| crystal | system | theory | remark | result |
|---|---|---|---|---|
| the reaction Si2Cl6* → 2 SiCl3* on Si-terminated NiSi2(111) | - | rev-vdW-DF2 | not checked against measurements | ΔrE for separately adsorbed species -1.41 eV |
| fluorosilicate glass (SiOF) with 7% F (modelled as Si36F8O68) | reaction Si-O + H2 → Si-H + H-O of one molecule with one Si-O bond, mean over 3 typical bonds | PBE0-D3(BJ) on r2SCAN+rVV10 geometries | the same calculation in r2SCAN+rVV10 missed its lab check on reaction energies; the glass is a bond-switching model | ΔE_rxn (vs. free molecule + empty glass, negative = favourable) 1.12 eV |
| the reaction AlBrI2* → AlI2* + Br* on Al-terminated Al3Ta(110) | - | rev-vdW-DF2 | this method puts whole depositions too far uphill | ΔrE for separately adsorbed species 0.33 eV |
| elementary step B2* → 2B* on the Mo(321) surface | - | rev-vdW-DF2 | not checked against measurements | ΔrE for separately adsorbed species 0.17 eV |